Computed values

MoN in P63/mmc by PET-MAD-S 1.6 (machine-learned potential) -> enthalpy of formation -0.51 eV per atom; vs observed: MoN (phase not stated): formation enthalpy -70 kJ/mol, or -0.363 eV/atom
L10 NiFe in P4/mmm, (101) surface, 12.1 Å film by MACE-MPA-0 (machine-learned potential) -> surface formation energy 2.27 J m⁻²